rev-vdW-DF2 gives the decomposition step of surface-bound cyclic C(CH2CH3)(O)CHCHCHCH to cyclic C(CH2CH3)(O)CCHCHCH plus adsorbed H on Ru(10-15) (remark: this method missed its lab check) a forward barrier Ea,fwd, referenced to the adsorbed reactant of 0.51 eV.